According to HSE06 on r2SCAN geometries, a Ga atom (bonded to 4 O at 1.87 to 1.89 Å) in amorphous InGaZnO_x (In/Ga/Zn molar ratio 3/1/1) (quenched, defect-free, sample ID 6) (remark: such values missed their lab check; a learned potential made the glass) has a ⁷¹Ga quadrupolar coupling constant C_Q of -12.8 MHz.

At the PBE0-D3(BJ)/SMD//B3LYP-D4 with 12 explicit outer waters level, the formation of [TiO(H<sub>3</sub>SiO<sub>4</sub>)<sub>2</sub>(OH)<sub>2</sub>]²⁻ and 2 H<sub>2</sub>O from [Ti(H<sub>3</sub>SiO<sub>4</sub>)(OH)<sub>5</sub>]²⁻ and H<sub>4</sub>SiO<sub>4</sub> in aqueous solution (ligand, in any protonation state: silicate) (remark: not checked against measurements, and ωB97M-V/SMD's mean absolute error on binding constants is 2.5 log units) shows a log K<sub>eq</sub> at 25 °C of 1.8.

According to optB88-vdW//rev-vdW-DF2, the reaction SiCl4* → SiCl3* + Cl* on Ni-terminated δ-Ni2Si(100) (axes b < a < c) precovered with 5.7 Cl per nm² (1.05 nm² cell) (remark: the same calculation in rev-vdW-DF2 missed its lab check on clean surfaces' barriers; DFT didn't follow the whole path; the clean surface's value is doubtful) has a difference in gas-referenced transition-state energy between the covered and clean surfaces (covered − clean) of 0.50 eV.

At the ωB97M-V/SMD//B3LYP-D4 level, Si–Si scission by aqueous HF/H<sub>3</sub>O⁺ in SiHF<sub>2</sub>-SiH<sub>3</sub> (Si cluster model) (extra explicit H2O: 3, etchant: 1 mol/L, preassociated, mechanism: associative) (remark: this method missed its lab check) shows a ΔG‡(25 °C, largest rise from reactants or any earlier minimum) of 110.2 kJ mol⁻¹ and a lg(k/s⁻¹) per bond from Eyring theory at 25 °C and c(preassociated etchant) = 1 mol/L of -6.5.

At the LDA level, polar orthorhombic Hf<sub>0.5</sub>Zr<sub>0.5</sub>O<sub>2</sub> (space group Pca2_1) with 6.25% of the cations replaced by Ba and 6.25% by W (σ = 0, Hf<sub>14</sub>Zr<sub>14</sub>Ba<sub>2</sub>W<sub>2</sub>O<sub>64</sub> SQS (one configuration), monodomain, direction 1 = longest axis, direction 3 = +P defined from the fluorite structure) (remark: not checked against measurements; uncertain, as one strain is very soft) shows a piezoelectric tensor component d<sub>33</sub> of -4.7 pm/V, a piezoelectric tensor component d<sub>31</sub> of -3.2 pm/V, a piezoelectric tensor component d<sub>32</sub> of -0.7 pm/V, a piezoelectric tensor component d<sub>15</sub> of -2.3 pm/V and a piezoelectric tensor component d<sub>24</sub> of 11.5 pm/V.

At the HSE06 on r2SCAN geometries level, an O atom (bonded to 2 In and 1 Ga at 1.86 to 2.22 Å) in amorphous In-Ga-Zn oxide (In:Ga:Zn = 2:1:3) (defect-free, quenched sample 4) (remark: such values missed their lab check; a learned potential made the glass) shows an oxygen-17 quadrupolar coupling C_Q of 4.03 MHz.

According to r2SCAN+rVV10, a surface O atom (bonded to O and 4 La; 2.1 Å below the adsorbate-free surface's top heavy atom) beside reacted SF6 (split into F4S (on La) and 2 × F (on La)) on pristine (0001) facet of hexagonal-phase La<sub>2</sub>O<sub>3</sub> (surface coverage 0.83 nm⁻²) (remark: other products may be lower) has a r(O-O) of 1.48 Å, a minimum O–La bond length of 2.64 Å and a longest O-La bond distance of 2.87 Å.

According to r2SCAN+rVV10, the reaction O-H* + ZnEt2 → O-ZnEt* + C2H6 (first ligand exchange) on α-cristobalite SiO<sub>2</sub>(101) with 2.4 –OSiMe3 and 2.4 OH per square nanometre (A<sub>cell</sub> = 1.63 nm²) has an ε<sub>HOMO</sub> of the starting slab relative to the vacuum level of -6.86 eV, a lowest unoccupied eigenvalue of the slab prior to the step (E<sub>vac</sub> = 0) of -0.94 eV and a μ<sub>z</sub>(TS) − μ<sub>z</sub>(initial surface) per cell with z pointing out of the surface of 0.17 e Å.